First-principles data

Compound, Space group, System, Method, Remark, Result, observed
monoclinic ordered Sr0.2Ca0.8O, C2/m, +0.8% biaxial strain in the (001) plane, r2SCAN, without LO-TO splitting, ω_max(Γ) 475 cm^-1, -
cubic Pd-Sn compound Pd7Sn, Fm-3m, -, r2SCAN, -, bulk resistivity at room temperature 21.4 uOhm cm, -
CoNi3Mn4, Im-3m, -, HSE06, -, density of states N(E) averaged over approximately EF ± 0.4 eV 0.184 states/eV per atom; spin polarization near the Fermi level 13.04 %; max. Γ phonon freq. (computed cell) 289.1 cm^-1; largest on-site spin moment 3.874 μB; ΔH_mix relative to NiMn (Pm-3m) and CoMn (Pm-3m) -45.89 meV per atom, -
orthorhombic hafnium zinc nitride (Hf2ZnN), Cmcm, -, PBEsol, without LO-TO splitting, ω_max(Γ) 569 cm^-1, -
wurtzite LaN, P63mc, -, HSE06, doubtful: it includes the strain energy of another functional's geometry, E_f -1.44 eV atom⁻¹, "LaN (NaCl type, Fm-3m): formation enthalpy -72 kcal/mol, or -1.56 eV/atom"
rutile-type RuO2, -, -2.25% biaxial strain in the (001) plane, r2SCAN, -, lowest ω_opt(Γ) (< 0 if imaginary) 168.8 cm^-1, -
rhombohedral AgCNS, R3m, -, HSE06+BSE, -, lowest direct exciton binding energy 0.706 eV; E_opt (first bright exciton) 3.110 eV; 589 nm refractive index with excitonic contributions included 2.066, -
CoNi2CuAl4, Pmmm, -, SevenNet-l3i5 (machine-learned potential), -, lowest ω_opt(Γ) (< 0 if imaginary) 85.08 cm^-1, -
tetragonal Hf-Zr-Cu compound HfZrCu, P4/nmm, -, MACE-MPA-0 (machine-learned potential), -, isotropic shear modulus μ (Hill approximation) 47.89 GPa; Young's modulus E in the Hill approximation 125.1 GPa; C11 174.0 GPa; C12 56.34 GPa; C13 92.00 GPa; C33 139.8 GPa, -
RbScC2O6, R-3, -, PBEsol, -, static relative permittivity 8.5, -
Tl2SnPbTe3, Cm, -, r2SCAN, -, density 7.340 g/cc; mean NN distance 3.057 angstrom; unit-cell parameter a 15.29 angstrom; unit-cell edge length b 4.610 angstrom; c 7.176 angstrom; interaxial angle β in the conventional cell 91.98 °, -
cubic Ba-Sr-Pd-Ag compound BaSrPdAg, F-43m, -, PET-OMat-S (machine-learned potential), -, compression modulus 32 GPa, -
orthorhombic barium vanadium nitride (BaVN3), Cmcm, at 16 GPa, r2SCAN+SOC, -, calculated VBM–CBM gap 0.00 eV, -
orthorhombic V3C2N, Immm, "+1.5% biaxial strain in the (001) plane, other dimensions held", r2SCAN, -, density of states N(E) averaged over approximately EF ± 0.2 eV 0.642 states/eV per atom; elastic strain energy 9.354 meV per atom; average in-plane stress (tensile positive) 10.99 GPa, -
rhombohedral sodium thallium barium bromide (NaTlBa2Br6), R3, -, PET-OMat-S (machine-learned potential), -, C44 5.87 GPa; polycrystalline Poisson's ratio ν (Hill average) 0.362; isotropic aggregate VP 2.299 km s⁻¹; transverse acoustic velocity vT in polycrystalline form 1.068 km s⁻¹; θD^el 103.3 K, -
rhombohedral Ga4AlN4As, R3m, -, r2SCAN, -, calculated VBM–CBM gap 0.00 eV, -
monoclinic indium aluminum sulfide (InAlS3), C2/m, -, BEEF-vdW, -, E_f -0.81 eV atom⁻¹, -
rhombohedral ordered Ta0.6Nb0.4, R-3m, -, HISS, -, calculated VBM–CBM gap 0.00 eV, -
orthorhombic Zr-Pd-Li-Ag compound Zr4Pd4LiAg3, Imm2, -, r2SCAN, -, mean interatomic distance between lithium and its 10 nearest neighbouring atoms 2.870 angstrom, -
monoclinic Mg3La3AlGa2Si3, C2, -, HSE06, -, calculated VBM–CBM gap 0.00 eV, -
monoclinic silver titanium fluoride (Ag3TiF7), Cm, -, HSE06, -, calculated VBM–CBM gap 3.61 eV, -
monoclinic Cd4SeO3, Cm, -, r2SCAN, -, mean atomic volume 17.5 A^3/atom, -
ScTi2Co3, P4/mmm, -, r2SCAN, -, density of states N(E) averaged over approximately EF ± 0.4 eV 0.902 states/eV per atom, -
trigonal strontium cadmium copper arsenide (SrCdCu2As2), P-3m1, -, PBEsol, -, compression modulus 74 GPa, -